DFT results

- AgInZrTe3 (silver indium zirconium telluride) [P-1], S-for-Te substitution (3-fold site), 1 in 18: DFT (LDA) (remark: doubtful: it includes the strain energy of another functional's geometry) ΔE_sub -0.81 eV
- chalcopyrite zinc tin diarsenide, Co-for-Zn substitution, 1 in 10: SevenNet-l3i5 (machine-learned potential) ΔE_sub 0.68 eV
- SrPd3Au2 [P6/mmm], neutral Pd interstitial, 36-atom cell, from the pure elements: r²SCAN+SOC (remark: doubtful: it includes the strain energy of another functional's geometry) energy of formation 0.55 eV
- Ge13Si [R3]: GFN1-xTB (tight binding) Voigt–Reuss–Hill shear modulus 32.27 GPa, Young's modulus (Voigt–Reuss–Hill average) 83.60 GPa, elastic stiffness c11 114.5 GPa, elastic stiffness c12 46.98 GPa, elastic stiffness c13 42.81 GPa